formula & theory & remark & result \\
\hline
P-3m1 SnSe2(0001) on F-43m ZnSe(111)A & r2SCAN+rVV10 & - & ideal work of separation 0.429 J m-2; shortest film–substrate distance 2.68 angstrom; interface dipole 0.182 eV \\
orthorhombic K$_{2}$PtS$_{2}$ (001) with a trigonal Ge$_{2}$Sb$_{2}$Te$_{5}$ (0001) overlayer & r2SCAN+rVV10 & - & ideal work of separation 0.379 J m-2; shortest film–substrate distance 3.46 angstrom; interface dipole 2.01 eV \\
half-Heusler LiAlGe (110) with a β-SiB$_{3}$ (010) overlayer & r2SCAN+rVV10 & - & ideal work of separation 2.18 J m-2; shortest film–substrate distance 2.08 angstrom; interface dipole 2.06 eV \\
P42/mnm RuIn3(101) on F-43m InP(110) & r2SCAN+rVV10 & - & ideal work of separation 1.50 J m-2; shortest film–substrate distance 2.43 angstrom; interface dipole -0.445 eV \\
cubic SrTiO$_{3}$ (110) with a rhombohedral GaF$_{3}$ (10$\bar{1}$4) overlayer & r2SCAN+rVV10 & - & ideal work of separation 2.04 J m-2; shortest film–substrate distance 1.79 angstrom; interface dipole 2.92 eV \\
hexagonal perovskite Ba$_{5}$Ta$_{4}$O$_{15}$ (0001) with a fcc Au (111) overlayer & r2SCAN+rVV10 & this method failed a lab check: work of separation & ideal work of separation 0.549 J m-2 \\
Fd-3m MgRh2O4(110) on F-43m AlSb(110) & r2SCAN+rVV10 & - & ideal work of separation 2.80 J m-2; shortest film–substrate distance 1.80 angstrom; interface dipole -0.727 eV \\
orthorhombic Ca$_{2}$Si (001) with a rock-salt KI (100) overlayer & r2SCAN+rVV10 & - & ideal work of separation 0.383 J m-2; shortest film–substrate distance 3.22 angstrom; interface dipole -0.964 eV \\
rhombohedral YOF (0001) with a cubic CaO (100) overlayer & r2SCAN+rVV10 & - & ideal work of separation 0.635 J m-2; shortest film–substrate distance 2.31 angstrom; interface dipole -0.813 eV \\
zircon-type ZrSiO$_{4}$ (100) with a tetragonal NbP (101) overlayer & r2SCAN+rVV10 & this method failed a lab check: work of separation & ideal work of separation 1.49 J m-2 \\
orthorhombic NdRhO$_{3}$ (100) with a tetragonal BaO$_{2}$ (001) overlayer & r2SCAN+rVV10 & - & ideal work of separation 1.07 J m-2; shortest film–substrate distance 2.07 angstrom; interface dipole -0.919 eV \\
Fm-3m TiN(100) on P63/mmc Zr(10-10) & r2SCAN+rVV10 & - & ideal work of separation 2.95 J m-2; shortest film–substrate distance 2.19 angstrom; Φ(TiN) − Φ(Zr) -0.954 eV \\
hexagonal Nb$_{3}$Se$_{4}$ (10$\bar{1}$0) with a fcc Pt (110) overlayer & r2SCAN+rVV10 & - & ideal work of separation 2.38 J m-2; shortest film–substrate distance 2.42 angstrom; Φ(Pt) − Φ(Nb$_{3}$Se$_{4}$) 1.83 eV \\
orthorhombic Pt$_{3}$Ge$_{2}$ (001) with a tetragonal MoO$_{2}$ (100) overlayer & r2SCAN+rVV10 & - & ideal work of separation 0.812 J m-2; shortest film–substrate distance 1.84 angstrom; Φ(MoO$_{2}$) − Φ(Pt$_{3}$Ge$_{2}$) 0.382 eV \\
CsCl-type ThTe (110) with a C15 MgCu$_{2}$ (110) overlayer & r2SCAN+rVV10 & - & ideal work of separation 2.30 J m-2; shortest film–substrate distance 2.54 angstrom; Φ(MgCu$_{2}$) − Φ(ThTe) 1.48 eV \\
Fm-3m PbS(100) on C2/c Li3TaO4(001) & r2SCAN+rVV10 & - & ideal work of separation 0.702 J m-2; shortest film–substrate distance 2.69 angstrom; interface dipole -0.351 eV \\